Hg1 K2 S3 Se1 Si1 [Cm, No. 8]
functional: N12
remark: doubtful: it includes the strain energy of another functional's geometry
E_f: -0.73 eV per atom

Mo4 Nb1 Ti1 [F4̄3m, No. 216]
functional: SevenNet-0 (machine-learned potential)
E_f: -0.10 eV per atom

C1 W2 Zr1 [P6₃/mmc, No. 194]
functional: optB88-vdW
remark: doubtful: it includes the strain energy of another functional's geometry
E_f: 0.01 eV per atom

ordered Ga₀.₅In₀.₅S [R3̄m, No. 166]
functional: r2SCAN+rVV10
remark: doubtful: it includes the strain energy of another functional's geometry
E_f: -0.57 eV per atom

Ga2 N6 Sc3 Y1 [P2/m, No. 10]
functional: DFT (r2SCAN)
E_f: -1.36 eV per atom

ordered LiSn₀.₅Ge₀.₅Se₁.₅S₀.₅ [Cm, No. 8]
functional: DFT-PBEsol
E_f: -0.71 eV per atom

As1 Ba1 Li1 [P4/nmm, No. 129]
functional: DFT-PBEsol
E_f: -1.01 eV per atom

Cd2 In1 Pd9 [P3̄m1, No. 164]
functional: optPBE-vdW
E_f: -0.29 eV per atom

Al5 Cu4 Ru1 [P4/m, No. 83]
functional: DFT-PBEsol
E_f: -0.35 eV per atom

Ge2 Ir1 [Pnnm, No. 58]
functional: hybrid DFT (HSE06)
E_f: -0.32 eV per atom

ordered Zn₀.₂Cd₀.₈Se [R3m, No. 160]
functional: DFT-PBEsol
E_f: -0.57 eV per atom

Ag1 Ge1 La1 Mg1 Si1 [C222₁, No. 20]
functional: DFT (LDA)
E_f: -0.55 eV per atom

Ba2PbF6 [Immm]
functional: WC
E_f: -3.49 eV per atom

Hf2 Mn1 Pd1 [Fm3̄m, No. 225]
functional: PET-OMat-S (machine-learned potential)
E_f: -0.39 eV per atom

ordered Ba₀.₂₅Ca₀.₇₅HN [I4mm, No. 107]
functional: PBEsol+D3
E_f: -1.02 eV per atom

As1 In1 Pd5 [P4/mmm, No. 123]
functional: hybrid DFT (HSE06)
E_f: -0.70 eV per atom

Ba3 O2 P2 S6 [P3̄m1, No. 164]
functional: DFT (LDA)
E_f: -1.92 eV per atom

Cd2ScPd2 [C2/m]
functional: hybrid DFT (HSE06)
E_f: -0.69 eV per atom

PtCdAg2 [P-6m2]
functional: DFT-PBEsol
E_f: -0.02 eV per atom

Mg5 Sr1 [P6/mmm, No. 191]
functional: AM05
E_f: -0.03 eV per atom

Al5 Cu4 Ni1 [P4/mmm, No. 123]
functional: LAK
remark: doubtful: it includes the strain energy of another functional's geometry
E_f: -0.26 eV per atom

C1 Nb1 Si1 W1 [Pmm2, No. 25]
functional: DFT (r2SCAN)
E_f: -0.06 eV per atom

Cu1 Lu1 S1 Se1 [P3m1, No. 156]
functional: MS1
E_f: -1.28 eV per atom

Ca2 Pb1 Se3 Sr1 Te1 [Pm, No. 6]
functional: PET-MAD-S 1.6 (machine-learned potential)
E_f: -1.82 eV per atom